Simulation summary

rVV10 gives a two-dimensional (2D) nanosheet of PtSnS2Se2 (in-plane ε_xx = ε_yy = -1.2%) (remark: doubtful) an E_vac − E_VBM of 5.9 eV.
r2SCAN+D3(BJ) predicts that a two-dimensional (2D) nanosheet of gallium monotelluride (GaTe) has an E_vac − E_VBM of 5.5 eV.
r2SCAN meta-GGA predicts that a two-dimensional (2D) nanosheet of copper monobromide (CuBr) has an E_vac − E_VBM of 5.4 eV.
DFT (PBEsol) predicts that a sheet of GeSe (+3.2% biaxial strain in its plane) has an E_vac − E_VBM of 4.8 eV.
DFT-LDA predicts that a two-dimensional (2D) nanosheet of GeScSbTe4 (remark: doubtful) has an E_vac − E_VBM of 6.0 eV.
HSEsol gives a sheet of As4Se4BrClI2 (+0.75% uniaxial strain along a shortest lattice vector) an E_vac − E_VBM of 5.9 eV.
DFT (PBE) predicts that a two-dimensional (2D) nanosheet of Sn2TiS4Se2 (remark: doubtful) has an E_vac − E_VBM of 6.1 eV.
DFT (PBE) predicts that a sheet of Mg2SnSe6Te has an E_vac − E_VBM of 5.6 eV.
revPBE gives a sheet of ZrPtSe4 an E_vac − E_VBM of 5.2 eV.
DFT (PBEsol) predicts that a two-dimensional (2D) nanosheet of ordered W0.25Mo0.75O3 (+1% in-plane uniaxial strain perpendicular to the shortest lattice vector) (remark: doubtful) has an E_vac − E_VBM of 8.1 eV.
r2SCAN+rVV10 predicts that a sheet of WMoS2Se2 (+3.2% biaxial strain in its plane) (remark: doubtful) has an E_vac − E_VBM of 5.5 eV.
DFT (PBEsol) gives a sheet of SnTe an E_vac − E_VBM of 4.7 eV.
r2SCAN meta-GGA predicts that a two-dimensional (2D) nanosheet of ReVSe4 (constrained to the VReS4 lattice) has an E_vac − E_VBM of 5.2 eV.
r2SCAN meta-GGA predicts that a two-dimensional (2D) nanosheet of BiSbTe3 (remark: doubtful) has an E_vac − E_VBM of 5.4 eV.
DFT (PBEsol) gives a two-dimensional (2D) nanosheet of Zr2Hf2S3Se5 an E_vac − E_VBM of 5.7 eV.
PBE0 gives a two-dimensional (2D) nanosheet of GeBiInTe4 (in-plane ε_xx = ε_yy = -0.5%) (remark: doubtful: the k-points may have missed a band edge, or a crossing of bands) an E_vac − E_VBM of 5.5 eV.
HSE06@PBE predicts that a two-dimensional (2D) nanosheet of Sb2STe2 (in-plane ε_xx = ε_yy = +0.75%) (remark: doubtful) has an E_vac − E_VBM of 5.9 eV.
HSE06@PBE predicts that a two-dimensional (2D) nanosheet of Sb2SeTe2 (in-plane ε_xx = ε_yy = +0.5%) (remark: doubtful) has an E_vac − E_VBM of 5.2 eV.
HSE06 hybrid DFT predicts that a two-dimensional (2D) nanosheet of zirconium disulphide (ZrS2) (uniaxial strain of +4% parallel to the shortest primitive vector) has an E_vac − E_VBM of 7.0 eV.
DFT-LDA gives a sheet of InGaSSe an E_vac − E_VBM of 6.2 eV.
HSE06@PBE predicts that a two-dimensional (2D) nanosheet of WSSe (remark: doubtful) has an E_vac − E_VBM of 5.2 eV.
WC gives a two-dimensional (2D) nanosheet of GeBi2S2Te2 (+0.8% in-plane uniaxial strain perpendicular to the shortest lattice vector) (remark: doubtful) an E_vac − E_VBM of 5.5 eV.
rSCAN predicts that a two-dimensional (2D) nanosheet of MoV2O8 (uniaxial strain of +1% parallel to the shortest primitive vector) (remark: doubtful) has an E_vac − E_VBM of 8.8 eV.
LAK predicts that a two-dimensional (2D) nanosheet of ordered In0.5Ga0.5Te (remark: doubtful) has an E_vac − E_VBM of 5.4 eV.